Within DD-RSH-CAM, a N interstitial defect in copper oxide (Cu$_{2}$O) in Pn$\bar{3}$m, #224 (remark: this charge state isn't settled) is found to have a distance from the N atom to its nearest neighbour, Cu (charge +1) of 1.88 Å and a distance from the N atom to its nearest neighbour, Cu (charge 0) of 1.90 Å.